DFT results

BaAgBiS3 in P21/m was studied in PBEsol+D3 (remark: doubtful: it includes the strain energy of another functional's geometry), where its heat of formation equals -0.98 eV atom⁻¹. Within SevenNet-0 (machine-learned potential), SrGa₂B₂N in I4/mmm, #139 is found to have a heat of formation of -0.38 eV atom⁻¹. Within LDA, Hf₃PdAg₂ intermetallic in P4/mmm, #123 (remark: doubtful: it includes the strain energy of another functional's geometry) is found to have a heat of formation of -0.17 eV atom⁻¹. LaAuCo₂ intermetallic in R3m, #160 was studied in AM05 (remark: doubtful: it includes the strain energy of another functional's geometry), where its heat of formation equals -0.11 eV atom⁻¹. Within PBEsol, Zn4SnGeO8 in F-43m is found to have a heat of formation of -1.54 eV atom⁻¹. Within PBEsol, ordered AlP₀.₈As₀.₂ in I4̄, #82 is found to have a heat of formation of -0.55 eV atom⁻¹. V₂CO in I4₁/amd, #141 was studied in PBEsol, where its heat of formation equals -1.18 eV atom⁻¹. Mg₂YLu₂In intermetallic in P3m1, #156 was studied in MACE-MPA-0 (machine-learned potential), where its heat of formation equals -0.23 eV atom⁻¹. Within PET-OMat-S (machine-learned potential), MnSi2 in P4/mmm is found to have a heat of formation of -0.34 eV atom⁻¹. ordered Cd₀.₂₅Zn₀.₇₅O in P4̄m2, #115 was studied in BLYP, where its heat of formation equals -1.62 eV atom⁻¹. Within r²SCAN, ZrIr2Zn in P4/mmm is found to have a heat of formation of -0.73 eV atom⁻¹. Within WC, AlZr₂Ti intermetallic in P4/mmm, #123 is found to have a heat of formation of -0.20 eV atom⁻¹. Na₃AgBr₃I in Pm3̄m, #221 was studied in PBEsol, where its heat of formation equals -1.25 eV atom⁻¹. Within PET-OMAD-S (machine-learned potential), Lu₂SiSe in R3̄m, #166 is found to have a heat of formation of -1.14 eV atom⁻¹. Pb3ZnSTe3 in R3m was studied in PET-OMAD-S (machine-learned potential), where its heat of formation equals -0.25 eV atom⁻¹. Ta2CoP in Amm2 was studied in vdW-DF-cx, where its heat of formation equals -0.65 eV atom⁻¹. WVSiN in Pmm2, #25 was studied in PET-MAD-S 1.6 (machine-learned potential), where its heat of formation equals -0.34 eV atom⁻¹. V₂Ag₃Zn intermetallic in P4/mmm, #123 was studied in r²SCAN (remark: not the ground state; doubtful), where its heat of formation equals 0.32 eV atom⁻¹. Within rev-vdW-DF2, Cs2Ag2ZnHgSe4 in C222 (remark: doubtful: it includes the strain energy of another functional's geometry) is found to have a heat of formation of -0.61 eV atom⁻¹. Ag₂InBSe₄ in I4̄, #82 was studied in MACE-MPA-0 (machine-learned potential), where its heat of formation equals -0.25 eV atom⁻¹. LaIrSn3 in I4mm was studied in LDA (remark: doubtful: it includes the strain energy of another functional's geometry), where its heat of formation equals -0.59 eV atom⁻¹. Within r²SCAN, Pd₄Zn₂CdSn intermetallic in P4/mmm, #123 is found to have a heat of formation of -0.49 eV atom⁻¹. Within r²SCAN, Ni₂PdSn intermetallic in Cmcm, #63 is found to have a heat of formation of -0.20 eV atom⁻¹. Within r²SCAN, NiAl in C2/m is found to have a heat of formation of -0.61 eV atom⁻¹. As measured, NiAl (Pm-3m) has a formation enthalpy of -118.4 kJ/mol. the scandium tantalum oxide ScTaO₄ in Pnc2, #30 was studied in HSE06, where its heat of formation equals -3.33 eV atom⁻¹. PbSi₇C₈ in R3m, #160 was studied in HSE06 (remark: doubtful: it includes the strain energy of another functional's geometry), where its heat of formation equals 0.05 eV atom⁻¹. Within rev-vdW-DF2, the rubidium cesium calcium hydride RbCsCaH₄ in I4mm, #107 is found to have a heat of formation of -0.41 eV atom⁻¹. Within rev-vdW-DF2, SrAu₂Zn₂ intermetallic in I4/mmm, #139 is found to have a heat of formation of -0.53 eV atom⁻¹. ordered Hg₀.₂₅Cd₀.₇₅Se₀.₅Te₀.₅ in Amm2, #38 was studied in PET-MAD-S 1.6 (machine-learned potential), where its heat of formation equals -0.55 eV atom⁻¹. the titanium vanadium germanide TiVGe in P4/nmm, #129 was studied in LDA (remark: doubtful: it includes the strain energy of another functional's geometry), where its heat of formation equals -0.63 eV atom⁻¹. Within PBEsol, Cu₆SnWSe₇S in R3m, #160 is found to have a heat of formation of -0.29 eV atom⁻¹. Within optB86b-vdW, Heusler MnCo2Sb in Fm-3m is found to have a heat of formation of -0.05 eV atom⁻¹.